Calculated properties

With r2SCAN+rVV10, we obtain for the reaction WF6 → WF5* + F* at a full inhibitor layer of acetic acid (bound by AcOH + NH2* → C2H3O2* + NH3; 4.3 per nm²) on amorphous Si3N4 with 4.3 NH2 and 4.3 NH per nm² (1.16 nm² cell) (remark: one patch of a glass that a learned potential made; the slab has a lower form) a reacting W-N distance at the transition state of 2.87 Å, a reacting F-Si distance at the transition state of 3.21 Å, a reacting W-F distance at the transition state of 1.86 Å and a reacting N-Si distance at the transition state of 1.78 Å.